First-principles data

1. cavoite (CaV3O7), (201) slab, outermost layer O (out of VO), subsurface O, CaO2, CaVO2, V (out of VO) and 2 O: r²SCAN+U sphere-integrated magnetisation of the outermost vanadium atoms 0.67 μ_B
2. strontium dihydroxide (Sr(OH)2) (No. 62), point defect F_O, site 4c at 0.39 0.25 0.35: r²SCAN with HSE06 band edges (-/+) level relative to the valence band maximum 4.10 eV, (-/+) level's depth below the conduction band minimum 1.82 eV
3. In3AsSe6 (No. 2), point defect Ge_As, in the growth that favours it most: r²SCAN+rVV10 with HSE06 band edges (remark: further charges may be stable) formation energy ΔEf with the Fermi level at the center of the bandgap 0.66 eV
4. AgNb3O8 (Ibam), O vacancy, site 8j at 0.11 0.57 0, in equilibrium with the phases into which the crystal would decompose: r²SCAN with HSE06 band edges (remark: further charges may be stable) formation energy ΔEf with the Fermi level at the center of the bandgap 1.42 eV
5. tungsten hemiboride (W2B) (No. 140), (001) slab, outermost layer 2 W, subsurface B: r²SCAN work function φ 5.15 eV
6. Er2Rh3Si(10-11) slab (No. 166), outermost layer half a plane of Rh, subsurface Er: r²SCAN work function φ 3.15 eV
7. EuCuP(10-11) slab (No. 194), outermost layer half a plane of Eu, subsurface Cu: r²SCAN tensile surface stress τ averaged over in-plane directions -0.1 N/m
8. α-Ti (P63/mmc), dilute Rh solute: r²SCAN (remark: it replaces Ti) solution energy referenced to the solute's elemental chemical potential -0.95 eV, ΔH_sol at saturation 1.05 eV, volume change -6.1 Å³ per solute atom, maximum binding energy between the solute and a neighbouring vacancy 0.32 eV
9. ScTiNi2Sn2(01-12) slab (No. 160), outermost layer ScTi, subsurface 2 Ni and, on the other side, outermost layer 2 Sn, subsurface 2 Ni: r²SCAN avg. surface energy γs 1.63 J/m2, mean tensile surface stress τ (in-plane average) 0.3 N/m
10. B2 cobalt monosilicide(100) slab, outermost layer half a plane of Si, subsurface Co: r²SCAN work function φ 4.69 eV; vs observed: CoSi (P213): work function = 4.87 eV (polycrystal)
11. BaErCuS3 (Cmcm), Ba and Er on each other's sites, charge: 0: r²SCAN ΔE for site exchange of a nearby atom pair 2.98 eV
12. BaCuSn2(110) slab (No. 63), outermost layer Ba, subsurface Sn: r²SCAN tensile surface stress τ averaged over in-plane directions 0.8 N/m
13. CaCu3Rh4O12 (No. 204), neutral point defect V_O, O-rich: r²SCAN (remark: Another defect let the crystal relax to a form that is 3 meV per atom lower, so the crystal may be unstable, though in a metal so small a gain may come from the sampling of k-points) formation energy E_f 2.79 eV
14. Rb2ZnBr4 (P21/c), (001) surface, ending in Br over Rb, from the bulk band edges: r²SCAN+rVV10 electron affinity (EA) 1.99 eV
15. anorpiment (arsenious sulfide) (No. 2), point defect Se_As, site 2i at 0.06 0.14 0.33, in the growth that favours it most: r²SCAN+rVV10 with HSE06 band edges defect formation energy of the +1 charge state for EF at the valence band edge 0.26 eV, defect formation energy of the 0 charge state for EF at the valence band edge 1.30 eV, defect formation energy of the -1 charge state for EF at the valence band edge 2.54 eV
16. beta-plumbic oxide(110) slab (No. 136), outermost layer O, subsurface Pb2O2: r²SCAN out-of-plane displacement of outer oxygen atoms (positive away from the slab centre) 0.09 Å